- monoclinic BaTaNbO6 (No. 8): r2SCAN+D3(BJ) orientationally averaged electronic relative permittivity εr,∞ 3.781, direction-averaged n(0) 1.944
- rhombohedral InScAl3N5 (No. 160), +1.2% axial strain in the [0001] direction: r2SCAN meta-GGA (remark: without LO-TO splitting) highest phonon wavenumber at q = 0 (without LO–TO splitting) 817 1/cm
- tetragonal Sc2FeCuCo4C2 (No. 139): HSE06 hybrid DFT (remark: without LO-TO splitting) highest phonon wavenumber at q = 0 (without LO–TO splitting) 740 1/cm
- monoclinic ZrTiNb2N2 (No. 6): DFT (PBEsol) average volume per atom 13.4 Å3/atom